Zn3AuMg2 [R-3m], Cd_Mg defect, site fraction 1/8 by optPBE-vdW -> density of states within about 0.4 eV of the Fermi level 0.247 states/eV per atom
Mn2CuS4 [Fd-3m] by DFT-PBEsol -> elastic constant C44 46.69 GPa, largest spin moment on one atom 2.362 μB, Poisson's ratio (Hill average) 0.322
AsP, Ge_As defect in a sheet, with 6.25% germanium by DFT-PBEsol -> net spin moment of the cell 1 μB, largest spin moment on one atom 0.189 μB
Pd2Ge [I4/mmm], Bi_Ge defect, site fraction 1/8 by DFT-r2SCAN -> lattice constant a 4.016 Å, lattice constant c 6.336 Å, mean distance from the doped site to its 8 nearest neighbours 2.725 Å, change in volume per atom 3.618 %
Pd6AuCu2Sn3 [Pmmm], neutral Cu vacancy, 24-atom cell, from the pure elements by r²SCAN+D3(BJ)-ATM -> formation energy 0.41 eV
GaInV4C2 [P-6m2], (11-20) surface, 4.4 Å slab by PET-OMat-S (machine-learned potential) -> surface energy 2.29 J/m2
Pb3InZr5 [P63/mcm] by SOGGA -> density of states within about 0.4 eV of the Fermi level 0.674 states/eV per atom
Mn2PbI6 [C2/m] by SevenNet-l3i5+D3(BJ) (machine-learned potential) (remark: without LO-TO splitting) -> highest zone-center phonon frequency 167 cm-1
GaPdU [P31m], V_Pd× defect (next to 6 Ga and 3 U), 27-atom supercell by DFT (LDA) -> density of states within about 0.4 eV of the Fermi level 2.060 states/eV per atom, spin polarisation near the Fermi level 60.63 %, net spin moment of the cell 18.46 μB, largest spin moment on one atom 1.881 μB
Mo2CoB2 [Immm], (100) surface, 7.9 Å film by r²SCAN+rVV10 (remark: doubtful: the cells may differ in a second way, such as a distortion that only some of them made, so their differences needn't come from the stated change) -> work function 4.65 eV
In2F3 [C2/m] by DFT-r2SCAN -> mean electron effective mass 0.63 m_e
RhRuZrHf [F-43m] by DFT-r2SCAN (remark: doubtful) -> mean Fermi velocity 4.077 10⁵ m/s
ordered Sn0.8Ge0.2Se2 [P-3m1], vanadium replacing tin (site 2 of 2), site fraction 1/12 by DFT (LDA) (remark: doubtful: it includes the strain energy of another functional's geometry) -> substitution energy -0.57 eV
ordered Ga0.5Al0.5Sb [Pmn21], (100) surface, 4.3 Å slab by LAK -> ionization energy 5.37 eV
FeBe4Si [F-43m] by DFT-r2SCAN -> lattice constant a 5.810 Å
InTi, film with its surfaces parallel to the (001) planes, ~10 Å thick ({10-10} of the parent hexagonal lattice), outermost In replaced by Ga by SOGGA -> calculated band gap 0.00 eV